Simulation summary

formula, system, functional, remark, Sc 2p3/2 XPS binding energy on the vacuum scale with single-line experimental calibration [eV]
gaseous tris(methylcyclopentadienyl)scandium (Sc(MeCp)3), "Sc atom (bonded to 15 C), isolated gas-phase molecule", RPBE ΔSCF on r²SCAN+rVV10 geometries, "its lab check passed, but lacked some of these elements; its calibration, in a metal, may not carry over; less sure for a transition metal in a compound", 405.19